Calculated properties

Within DFT-HSE06, tetragonal MnRb₂CsO₄ (I4̄) is found to have a maximum site-projected spin moment of 1.659 μB.

CoTiNi2N (P4/mmm) was studied in DFT-HSE06 (remark: doubtful), where its maximum site-projected spin moment equals 1.713 μB.

Within DFT-HSE06, rhombohedral WCrF₆ (R3̄) is found to have a maximum site-projected spin moment of 2.511 μB.

monoclinic CrTiNa₂Se₄ (P2/m) was studied in DFT-HSE06, where its maximum site-projected spin moment equals 3.204 μB.

trigonal Ga₂Fe₂S₅ (P3̄m1) was studied in rMS-RPBEl (remark: not the ground state), where its maximum site-projected spin moment equals 3.519 μB.

Within DD-r2SCANH, GdCuO2 (P63/mmc) (-3% biaxial strain in the (0001) plane, other dimensions held) is found to have a maximum site-projected spin moment of 6.931 μB.

MnHfF6 (Fm-3m) was studied in DFT-PBEsol, where its maximum site-projected spin moment equals 4.370 μB.

rhombohedral MnS₂ (R3̄m) was studied in DFT-HSE06, where its maximum site-projected spin moment equals 3.386 μB. As measured, MnS2 (pyrite, Pa-3) has an ordered moment of 5 μB (for Mn).